First-principles data

Calculations on the Fe interstitial in 3C-SiC (q = +2, n$_{def}$ = 1 × 10²⁰ cm⁻³, no scattering by free carriers) with PBEsol (partly with r2SCAN force constants) + T-matrix and Boltzmann transport (remark: the same calculation in r2SCAN missed its lab check on dopants that give free carriers; the defect's scattering is probably a little low; may not be converged in the phonon mesh) yield a lattice thermal conductivity at 200 K of 351 W/(m K), a lattice thermal conductivity at 400 K of 183 W/(m K) and a lattice thermal conductivity at 600 K of 128 W/(m K).
Calculations on V on C's site in C in Fd-3m (charge +1, V relaxed off the site, no free-carrier scattering, 1e20 defects/cm³) with HSE06 (partly with r2SCAN force constants) + T-matrix and Boltzmann transport (remark: the same calculation in r2SCAN missed its lab check on dopants that give free carriers; from a small supercell, whose images affect the defect strongly) yield a lattice thermal conductivity at 200 K of 1220 W/(m K), a lattice thermal conductivity at 400 K of 506 W/(m K) and a lattice thermal conductivity at 600 K of 421 W/(m K).
Calculations on Pd incorporated on the Al sublattice in wurtzite AlN in P6$_3$mc, hexagonal (defect conc. 1E20/cm³, zero charge, 3 unpaired e⁻, directional avg.) with HSE06 (partly with r2SCAN force constants) + T-matrix and Boltzmann transport (remark: the same calculation in r2SCAN missed its lab check; leaves out scattering by the defect's spin or reorientation) yield a lattice thermal conductivity at 200 K of 181 W/(m K), a lattice thermal conductivity at 400 K of 107 W/(m K) and a lattice thermal conductivity at 600 K of 77.3 W/(m K).
Calculations on As incorporated on the O sublattice in monoclinic Ga$_2$O$_3$ (threefold-coordinated O site with two tetrahedral Ga neighbors, +1 charge state, free-carrier scattering neglected, defect concentration 1×10²⁰ cm⁻³, directionally averaged) with PBEsol (partly with r2SCAN force constants) + T-matrix and Boltzmann transport (remark: the same calculation in r2SCAN missed its lab check on dopants that give free carriers; the defect's scattering is probably a little low) yield a lattice thermal conductivity at 200 K of 18.7 W/(m K), a lattice thermal conductivity at 400 K of 9.81 W/(m K) and a lattice thermal conductivity at 600 K of 6.80 W/(m K).
With PBEsol (partly with r2SCAN force constants) + T-matrix and Boltzmann transport, we obtain for Re on Ga's site in zinc-blende GaAs in F-43m (neutral, 1e20 defects/cm³) (remark: the same calculation in r2SCAN missed its lab check; from a small supercell, whose images affect the defect strongly) a lattice thermal conductivity at 200 K of 34.0 W/(m K), a lattice thermal conductivity at 400 K of 18.5 W/(m K) and a lattice thermal conductivity at 600 K of 12.6 W/(m K).
With PBEsol (partly with r2SCAN force constants) + T-matrix and Boltzmann transport, we obtain for Cu incorporated on the Al sublattice in zinc blende AlP (q = -2, n$_{def}$ = 1 × 10²⁰ cm⁻³, no scattering by free carriers) (remark: the same calculation in r2SCAN missed its lab check on dopants that give free carriers; the defect's scattering is probably a little low) a lattice thermal conductivity at 200 K of 65.7 W/(m K), a lattice thermal conductivity at 400 K of 34.2 W/(m K) and a lattice thermal conductivity at 600 K of 23.6 W/(m K).
With PBEsol (partly with r2SCAN force constants) + T-matrix and Boltzmann transport, we obtain for Er incorporated on the In sublattice in rhombohedral ZnInGaO$_4$ in R3m, rhombohedral (ordered model, q = 0, defect density 1e20 cm⁻³, orientational average) (remark: the same calculation in r2SCAN missed its lab check; the real, disordered material conducts heat much less well) a lattice thermal conductivity at 200 K of 35.0 W/(m K), a lattice thermal conductivity at 400 K of 15.0 W/(m K) and a lattice thermal conductivity at 600 K of 9.52 W/(m K).
With HSE06 (partly with r2SCAN force constants) + T-matrix and Boltzmann transport, we obtain for Sb incorporated on the B sublattice in zinc blende BP (q = +2, n$_{def}$ = 1 × 10²⁰ cm⁻³, no scattering by free carriers) (remark: the same calculation in r2SCAN missed its lab check on dopants that give free carriers; from a small supercell, whose images affect the defect strongly) a lattice thermal conductivity at 200 K of 211 W/(m K), a lattice thermal conductivity at 400 K of 119 W/(m K) and a lattice thermal conductivity at 600 K of 89.0 W/(m K).
With PBEsol (partly with r2SCAN force constants) + T-matrix and Boltzmann transport, we obtain for Cu incorporated on the B sublattice in zinc blende BN (q = -2, n$_{def}$ = 1 × 10²⁰ cm⁻³, no scattering by free carriers) (remark: the same calculation in r2SCAN missed its lab check on dopants that give free carriers; the defect's scattering is probably a little low; from a small supercell, whose images affect the defect strongly) a lattice thermal conductivity at 200 K of 520 W/(m K), a lattice thermal conductivity at 400 K of 297 W/(m K) and a lattice thermal conductivity at 600 K of 249 W/(m K).
With HSE06 (partly with r2SCAN force constants) + T-matrix and Boltzmann transport, we obtain for Ca incorporated on the Mg sublattice in cubic MgO in Fm$\bar{3}$m, cubic (neutral point defects, number density 1·10²⁰ cm⁻³) (remark: the same calculation in r2SCAN missed its lab check) a lattice thermal conductivity at 200 K of 76.2 W/(m K), a lattice thermal conductivity at 400 K of 35.8 W/(m K) and a lattice thermal conductivity at 600 K of 22.8 W/(m K).
With HSE06 (partly with r2SCAN force constants) + T-matrix and Boltzmann transport, we obtain for Pt incorporated on the In sublattice in c-In$_2$O$_3$ (indium site of S$_6$ point symmetry, charge q = +1, scattering from mobile carriers omitted, [defect] = 1 × 10²⁶ m⁻³) (remark: the same calculation in r2SCAN missed its lab check on dopants that give free carriers; the defect's scattering is probably a little low) a lattice thermal conductivity at 200 K of 20.0 W/(m K), a lattice thermal conductivity at 400 K of 8.89 W/(m K) and a lattice thermal conductivity at 600 K of 6.03 W/(m K).
Calculations on Sn incorporated on the Al sublattice in α-Al$_2$O$_3$ in R$\bar{3}$c, rhombohedral (charge state +1, free-carrier scattering neglected, defect concentration 1 × 10²⁰ cm⁻³, directionally averaged) with HSE06 (partly with r2SCAN force constants) + T-matrix and Boltzmann transport (remark: the same calculation in r2SCAN missed its lab check on dopants that give free carriers; the defect's scattering is probably a little low) yield a lattice thermal conductivity at 200 K of 45.4 W/(m K), a lattice thermal conductivity at 400 K of 20.9 W/(m K) and a lattice thermal conductivity at 600 K of 14.2 W/(m K).